Calculated properties

Calculations on 4H-SiC (P63mc) with Se on 6.25% of the C sites (3.0×10²¹ cm⁻³) (periodic array of neutral dopants, site beside 4 Si (hexagonal), at the undoped r2SCAN lattice, site symmetry 3m, no spin-orbit coupling) with TASK on r2SCAN geometries (remark: not checked against measurements; the structure may be peculiar to so small a cell; another form is close in energy, and other methods may prefer it) yield a VBM shift upon doping, with host-core alignment of 0.179 eV, a spectral weight retained by the valence band edge of 70 % and a Se character of the VBM of 28 %. With r²SCAN, we obtain for P-4m2 InAlP2 doped with 1.4×10²¹ cm⁻³ Zn (12.5% of the Al sites) (long-range-ordered alloy, regularly spaced neutral dopants, constrained to the pristine r2SCAN cell, no SO coupling) (remark: not checked against measurements) a VBM shift upon doping, with host-core alignment of 0.131 eV, a spectral weight retained by the valence band edge of 95 %, a Zn character of the VBM of 2.6 %, a CBM shift upon doping, with host-core alignment of 0.125 eV, a spectral weight retained by the conduction band edge of 98 % and an atom-projected weight of Zn at the conduction band edge EC of 1.8 %. Calculations on Zn2SnO4 (P4122) with a 1.56% H fraction on the O sublattice (7.7×10²⁰ cm⁻³) (ordered neutral dopants, site coordinated by 3 Zn + 1 Sn, undoped-host r2SCAN lattice, point symmetry 1, no SOC) with TASK on r2SCAN geometries (remark: not checked against measurements) yield a VBM shift upon doping, with host-core alignment of -0.020 eV, a spectral weight retained by the valence band edge of 94 %, a H character of the VBM of 0.0 %, a CBM shift upon doping, with host-core alignment of 0.071 eV, a spectral weight retained by the conduction band edge of 97 % and an atom-projected weight of H at the conduction band edge EC of 1.1 %. With HSE06 on r2SCAN+rVV10 geometries, we obtain for 2H-WSe2 (P63/mmc) with P on 2.08% of the Se sites (6.7×10²⁰ cm⁻³) (bulk layered crystal, periodic array of neutral dopants, at the undoped r2SCAN+rVV10 lattice, no spin-orbit coupling) (remark: not checked against measurements) a VBM shift upon doping, with host-core alignment of 0.175 eV, a spectral weight retained by the valence band edge of 88 %, a P character of the VBM of 5.8 %, a CBM shift upon doping, with host-core alignment of 0.038 eV, a spectral weight retained by the conduction band edge of 99 % and an atom-projected weight of P at the conduction band edge EC of 0.2 %. Calculations on BP (F-43m) with O on 3.12% of the P sites (1.3×10²¹ cm⁻³) (periodic array of neutral dopants, at the undoped r2SCAN lattice, site symmetry 3m, no spin-orbit coupling) with HSE06 on r2SCAN geometries (remark: not checked against measurements) yield a VBM shift upon doping, with host-core alignment of -0.124 eV, a spectral weight retained by the valence band edge of 83 %, an O character of the VBM of 1.7 %, a VBM exchange splitting ΔEex (minority − majority) of 0.052 eV, a CBM shift upon doping, with host-core alignment of 0.065 eV and a spectral weight retained by the conduction band edge of 84 %. Calculations on GaAlAs2 (P-4m2) with Mg on 6.25% of the Al sites (6.8×10²⁰ cm⁻³) (ordered alloy, periodic array of neutral dopants, at the undoped r2SCAN lattice, no spin-orbit coupling) with HSE06 on r2SCAN geometries (remark: not checked against measurements) yield a VBM shift upon doping, with host-core alignment of 0.093 eV, a spectral weight retained by the valence band edge of 97 %, a Mg character of the VBM of 0.5 %, a CBM shift upon doping, with host-core alignment of 0.037 eV, a spectral weight retained by the conduction band edge of 97 % and an atom-projected weight of Mg at the conduction band edge EC of 0.1 %. Calculations on hexagonal wurtzite CdSe (P6₃mc) containing 4.9×10²⁰ In per cm³ on Cd sites, 2.78% of them (neutral dopants in a periodic supercell, lattice constants fixed at the undoped r2SCAN+rVV10 values, without SOC) with r²SCAN (remark: not checked against measurements) yield a VBM shift upon doping, with host-core alignment of -0.030 eV, a spectral weight retained by the valence band edge of 97 %, an In character of the VBM of 0.1 %, a CBM shift upon doping, with host-core alignment of -0.099 eV, a spectral weight retained by the conduction band edge of 97 % and an atom-projected weight of In at the conduction band edge EC of 5.5 %. With HSE06 on r2SCAN geometries, we obtain for anatase TiO2 (I41/amd) with Si/(Si+Ti) = 6.25% (1.8×10²¹ cm⁻³) (neutral dopants in a periodic supercell, undoped r2SCAN lattice parameters, without SOC) (remark: not checked against measurements) a VBM shift upon doping, with host-core alignment of 0.066 eV, a spectral weight retained by the valence band edge of 96 %, a Si character of the VBM of 0.0 %, a CBM shift upon doping, with host-core alignment of 0.083 eV, a spectral weight retained by the conduction band edge of 93 % and an atom-projected weight of Si at the conduction band edge EC of 0.1 %. Calculations on AlN (space group P63mc) doped with 1.3×10²¹ cm⁻³ In (2.78% of the Al sublattice) (neutral dopants in a periodic supercell, undoped r2SCAN lattice parameters, without SOC) with TASK on r2SCAN geometries (remark: not checked against measurements) yield a VBM shift upon doping, with host-core alignment of 0.014 eV, a spectral weight retained by the valence band edge of 93 %, an In character of the VBM of 2.0 %, a CBM shift upon doping, with host-core alignment of -0.325 eV, a spectral weight retained by the conduction band edge of 87 % and an atom-projected weight of In at the conduction band edge EC of 13 %. With LAK on r2SCAN geometries, we obtain for Ge-site-doped SiGe (F-43m) with 7.3×10²⁰ Zn atoms per cm³ (3.12% of that sublattice) (long-range-ordered alloy, regularly spaced neutral dopants, constrained to the pristine r2SCAN cell, no SO coupling) (remark: not checked against measurements) a VBM shift upon doping, with host-core alignment of 0.269 eV, a spectral weight retained by the valence band edge of 84 %, a Zn character of the VBM of 7.4 %, a CBM shift upon doping, with host-core alignment of 0.089 eV, a spectral weight retained by the conduction band edge of 98 % and an atom-projected weight of Zn at the conduction band edge EC of 0.8 %. Calculations on 2H-WSe2 (P63/mmc) with Te on 6.25% of the Se sites (2.0×10²¹ cm⁻³) (bulk layered crystal, periodic array of neutral dopants, at the undoped r2SCAN+rVV10 lattice, no spin-orbit coupling) with r2SCAN on r2SCAN+rVV10 geometries (remark: not checked against measurements) yield a VBM shift upon doping, with host-core alignment of 0.017 eV, a spectral weight retained by the valence band edge of 98 %, a Te character of the VBM of 1.3 %, a CBM shift upon doping, with host-core alignment of -0.032 eV, a spectral weight retained by the conduction band edge of 98 % and an atom-projected weight of Te at the conduction band edge EC of 4.4 %. With HSE06 on r2SCAN geometries, we obtain for Mo_Zn-doped MgZnO2 (Pmc21) at 6.25% site fraction, 1.3×10²¹ Mo/cm³ (ordered alloy, periodic array of neutral dopants, at the undoped r2SCAN lattice, site symmetry 1, no spin-orbit coupling) (remark: not checked against measurements; another form is close in energy, and other methods may prefer it) a VBM shift upon doping, with host-core alignment of -0.061 eV, a spectral weight retained by the valence band edge of 90 %, a Mo character of the VBM of 0.2 % and a VBM exchange splitting ΔEex (minority − majority) of 0.020 eV.